When MgSn2S2Se (I4mm) is calculated with r2SCAN, the volume is 24 Å³/atom.

We ran HSE06 on Li2C2N2SeS (P1) and found that its volume is 22 Å³/atom.